When CsKGe₂Br₆ (Pm) (-2% uniaxial strain along [100]) is calculated with r2SCAN+D3(BJ) (remark: doubtful), the directionally averaged hole effective mass (harmonic mean) is 2.266 m0.